According to rev-vdW-DF2, an Al_Pt center (next to 6 S) in trigonal Pt2Sn2S5Se3 (space group P3m1) (1 in 6) has an energy of substitution of -1.51 eV.
According to DFT-PBEsol, an I_Br center in triclinic Ag3Br2Cl2 (space group P-1) (1 in 10) has an energy of substitution of 0.15 eV.